First-principles data

Within DFT-HSE06, O$_\text{N}$-C$_\text{N}$ in wurtzite AlN (#186) (charge -1, spin 1/2, about Cs symmetry, nucleus: Al with 3 N at 1.90 to 1.95 Å and 1 O at 2.02 Å, with the most spin, mean of 2 alike) (remark: this charge is never the stable one; the isotropic part lacks core polarization) is found to have a ²⁷Al isotropic hyperfine coupling constant of 212 MHz and a ²⁷Al anisotropic hyperfine constant b (A∥ = a + 2b) of 18.1 MHz. Within DFT-HSE06, the Ru$_\text{Al}$ defect in α-Al$_{2}$O$_{3}$ (charge +2, spin 3/2, about C3 symmetry, nucleus: Al with 6 O at 1.80 to 2.06 Å, 2.88 Å from the atom with the most spin, mean of 3 alike) (remark: the isotropic part lacks core polarization) is found to have a ²⁷Al isotropic hyperfine coupling constant of 4.39 MHz and a ²⁷Al anisotropic hyperfine constant b (A∥ = a + 2b) of 0.98 MHz.